DFT results

interstitial F at the MoSi2(110)/TaN(0001) coincidence interface (tetragonal MoSi2, N-terminated WC-type TaN), interfacial solute density of one atom per 0.71 nm², 4:9 surface cells in coincidence at 0.1°, TaN side strained by 2.8% and 2.5%
functional: r2SCAN
remark: not checked against measurements; an idealized interface, with no sites tried inside the TaN; the fracture surfaces are metastable; the host has moments that may be an artifact
free-surface segregation energy from an interstitial site in bulk MoSi2 (negative if bound) (solute on the TaN fracture surface): -8.24 eV

Mg on Hf's site near the interface of monoclinic HfO2(001) on amorphous SiO2, interface 2 + 1.2 Å into m-HfO2, 7 oxygen neighbours
functional: HSE06
remark: one site in one model; this method missed its lab check
isotropic O-17 hyperfine coupling of the atom with the most spin (charge state -1): -46.2 MHz

As vacancy–N complex in the interface region of Al2O3 on the As-terminated (001) surface of In0.5Ga0.5As, 1.1 Å below the upper Al2O3/As-terminated In0.5Ga0.5As(001) interface (interface 1), in the In0.5Ga0.5As
functional: HSE06
remark: one site in one model
net spin moment (charge state 0): 0.00 μB
length of the N atom's shortest bond, to Al (charge state 0): 1.848 Å
intrinsic atomic orbital (IAO) charge of the N atom (charge state 0): -0.96 e

monoclinic hafnium oxide [#14], Zr_Hf–Sn_Hf center, charge -1, spin 1/2, about C1 symmetry, nucleus: O with 1 Zr at 2.02 Å, 1 Hf at 2.10 Å and 1 Sn at 2.10 Å, 2.1 Å from the atom with the most spin
functional: HSE06
remark: this charge is never the stable one
principal ¹⁷O hyperfine value (smallest in size): -68.7 MHz
principal ¹⁷O hyperfine value (middle in size): -69.2 MHz
principal ¹⁷O hyperfine value (largest in size): -97.4 MHz
core-polarization part of the isotropic ¹⁷O hyperfine coupling: 6.62 MHz

neutral aqueous hydrolysis of SiF3–Ge(SiH3)3 (a cluster mimicking SiGe) at the Si–Ge bond, +3 explicit H2O, pure H2O, associative
functional: ωB97M-V/C-PCM//B3LYP-D4
remark: this method missed its lab check
Gibbs energy of the reactant complex relative to the separated reactants (25 °C): 23.5 kJ/mol
Gibbs energy of the first transition state relative to the separated reactants (Si-O forms and H transfer, 25 °C): 53.6 kJ/mol
Gibbs energy of the first intermediate relative to the separated reactants (adduct, 25 °C): 24.1 kJ/mol
Gibbs energy of the second transition state relative to the separated reactants (Si-Ge breaks, 25 °C): 77.0 kJ/mol
Gibbs energy of the second intermediate relative to the separated reactants (with the bond broken and a new group on the center, 25 °C): 58.6 kJ/mol
Gibbs energy of the product complex relative to the separated reactants (25 °C): -37.9 kJ/mol

reaction Mo(cyclo[CCHCHCHCH])(Cp)* → Mo(Cp)* + cyclo[CCHCHCHCH]* on Mo/Si-terminated tetragonal MoSi2(110)
functional: r²SCAN+rVV10//rev-vdW-DF2
remark: the same calculation in rev-vdW-DF2 missed its lab check; an adsorbate's ring lies on the surface, and has nearly left its metal; the saddle has no imaginary mode on a rigid slab
activation barrier from the adsorbed reactant: 0.80 eV

reaction TaHCp2(NH)* → TaHCp2* + NH* on N-terminated ε-TaN(10-11)
functional: RPBE//rev-vdW-DF2
activation barrier from the adsorbed reactant: 0.63 eV

AlTi2N [#194], bound F–vacancy pair, with the vacancy on the Ti site,, F coordination: 1 Al + 2 Ti
functional: RPBE on rescaled r²SCAN geometries
remark: not checked against measurements
binding energy of interstitial F to the vacancy (positive if they attract, without zero-point energy): 0.94 eV
binding energy of interstitial F to the vacancy (positive if they attract, with zero-point energy from r2SCAN): 0.91 eV